DFT results

[DFT-LDA] (010)-oriented alpha-Ga surface, film 15.3 angstroms in thickness: surface energy = 1.2 J/m2 [experiment: Ga (Cmce): mean surface energy 0.77 J/m² (293 K)]
[SevenNet-0 (machine-learned potential)] Nb2Mn [P-3m1], (0001) surface, 8.5 Å film: surface energy = 2.2 J/m2